hybrid DFT (HSE06) predicts that Ru7Ni3 (P-6m2) (remark: doubtful: the cell isn't fully relaxed) has a DOS within ~0.4 eV of E_F of 0.578 states/eV per atom, a spin polarization near E_F of -8.63 % and a maximum site-projected spin moment of 0.954 μ_B.

DFT (r2SCAN) gives a (11-20) slab of ordered Ca2NBr0.5I0.5 (R-3m, No. 166) (film thickness 3.7 Å) an IP of 3.22 eV.

DFT (r2SCAN) gives the (100) surface of HfZr2Ga2 (P4/mbm) (7.2 Å film) a γ_surf of 2.22 J/m².

BLYP predicts that NiAg2Cu2Ir2 (Cm, No. 8) has a DOS within ~0.4 eV of E_F of 1.128 states/eV per atom.

r2SCAN+SOC gives NbRhPtPd (I-4m2, No. 119) a DOS within ~0.4 eV of E_F of 0.636 states/eV per atom.

OFR2 predicts that LaPd4P2 (P42/mnm, No. 136) has a DOS within ~0.4 eV of E_F of 0.614 states/eV per atom.

DFT (PBEsol) gives substitutional indium on the magnesium site (InMg) in ringwoodite (dimagnesium silicate) (1/16 substitution) (remark: doubtful) a M_tot per cell of 0.481 μ_B and a maximum site-projected spin moment of 0.098 μ_B.

BEEF-vdW gives La3Ag2NiSn3 (P-62m, No. 189) a mean atomic volume of 25.7 Å3/atom.

HSE06+D3(BJ) predicts that substitutional carbon on the phosphorus site (CP) in Zr5P2S4 (R-3m, No. 166) (1/6 substitution) (remark: doubtful: it includes the strain energy of another functional's geometry) has a substitution energy E_sub of 1.26 eV.

DFT-LDA predicts that a neutral Mo-on-Te antisite in Mo2Se3Te (R3m) (24-atom cell) has a M_tot per cell of 1.998 μ_B and a maximum site-projected spin moment of 1.532 μ_B.

DFT-LDA gives NbFe8Al3 (P3m1, No. 156) a DOS within ~0.4 eV of E_F of 1.074 states/eV per atom, a spin polarization near E_F of 0.16 % and a maximum site-projected spin moment of 1.598 μ_B.

r2SCAN+SOC gives a (001) slab of Zr2Zn3 (Cmcm, No. 63) (film thickness 4.2 Å) (remark: doubtful: it includes the strain energy of another functional's geometry) a γ_surf of 1.60 J/m².

DFT (r2SCAN) gives a (100) slab of Hg3STe2 (Imm2, No. 44) (film thickness 6.7 Å) a mean distance to the closest neighbouring atom of 2.621 angstrom, a film thickness (nucleus to nucleus) of 5.018 angstrom and a shortest interatomic distance of 2.488 angstrom.

DFT-LDA gives a (10-10) slab of Sc8Te (P-62m, No. 189) (film thickness 7.2 Å) a WF of 2.76 eV.

BEEF-vdW predicts that NbV3Cr2Co2 (I4mm) has a mean atomic volume of 12.9 Å3/atom.

hybrid DFT (HSE06) gives the (110) surface of MnPt2Al (P4/mmm) (16.1 Å film) (remark: not the ground state; doubtful: it includes the strain energy of another functional's geometry) a γ_surf of 1.61 J/m².

r2SCAN+SOC predicts that Cl substituting for S (next to 2 Nb and 1 W) in a sheet of NbWS2Te2 (1 in 12) (remark: doubtful: the cells may differ in a second way, such as a distortion that only some of them made, so their differences needn't come from the stated change) has a DOS within ~0.4 eV of E_F of 0.458 states/eV per atom.

hybrid DFT (HSE06) gives a (110) thin film of Ba2ZnIn (approx. thickness 14 Å, Sr instead of the outermost Ba) a DOS within ~0.2 eV of E_F of 0.723 states/eV per atom.

r2SCAN+D3(BJ)-ATM predicts that a (110) slab of NaReF6 (Fm-3m, No. 225) (film thickness 8.9 Å) has a maximum site-projected spin moment of 1.175 μ_B.

DD-r2SCANH predicts that Sr substituting for K in K2NaAlP2 (Ibam) (1 in 8) (remark: doubtful: the moment doesn't fit the electron count, so bands are partly filled on this k-mesh) has a theoretical width of the largest electronic gap close to E_F of 2.161 eV, a theoretical energy gap between occupied and unoccupied states of 0.000 eV, a M_tot per cell of 0.750 μ_B and a maximum site-projected spin moment of 0.076 μ_B.

DFT (r2SCAN) predicts that Rb2CdGe (Cmcm, No. 63) has an a-axis length of 11.01 angstrom, a b lattice parameter of 8.359 angstrom and a c of 6.491 angstrom.

DFT (PBEsol) gives a (110) thin film of ZrTaC (film thickness ~9 Å, plane indexed on the ordered lattice) an a-axis length of 5.559 angstrom, a b lattice parameter of 5.961 angstrom, a mean distance to the closest neighbouring atom of 2.153 angstrom and a vertical distance between the top and bottom atoms of 8.185 angstrom.

hybrid DFT (HSE06) gives a (100) slab of SrPdAl3 (I4mm, No. 107) (film thickness 10.8 Å) a theoretical band gap of 0.00 eV.

hybrid DFT (HSE06) predicts that a (11-20) slab of RbMgRhCl6 (P312, No. 149) (film thickness 9.4 Å) has an electron affinity (EA) of 5.21 eV.